First-principles data

| Crystal | Space group | System | Method | Remark | Result | experimental value |
|---|---|---|---|---|---|---|
| orthorhombic Ta2O5 | Cmmm, no. 65 | - | DFT (PBE) | - | formation energy -2.84 eV/atom | Ta2O5 (phase not stated): formation enthalpy = -488.8 kcal/mol (298 K, combustion calorimetry) |
| CdZnS2 | P-4m2 | - | r2SCAN meta-GGA | - | lattice constant a 3.957 Å; lattice constant c 5.708 Å | - |
| monoclinic GeAs | C2/m | sheet, 2 layers | r²SCAN+D3(BJ) | - | mean distance to the nearest neighbour 2.442 Å; height between the outermost atoms 11.79 Å; mean spacing of the layers 6.799 Å | - |
| orthorhombic PtPdSi2 | Pmn21, no. 31 | - | DFT (PBEsol) | - | density of states within about 0.2 eV of the Fermi level 0.228 states/eV per atom | - |
| orthorhombic Ge3Si3N8 | Imm2, no. 44 | - | B3LYP | - | calculated widest gap near the Fermi level 3.966 eV; calculated gap between filled and empty levels 3.966 eV | - |
| orthorhombic SnSiO4 | Pnc2, no. 30 | - | r2SCAN meta-GGA | - | electron effective mass 0.29 m_e | - |
| orthorhombic CsBaI3 | Pnma, no. 62 | - | vdW-DF-C09 | doubtful: a label or description may not fit the structure that was computed | hole mass (harmonic mean over directions) 1.043 m_e | - |
| L12 Zr3Al (1 1 1) | - | slab thickness = 5.1 Å | DFT-LDA | doubtful: it includes the strain energy of another functional's geometry | surface energy 1.85 J/m2 | - |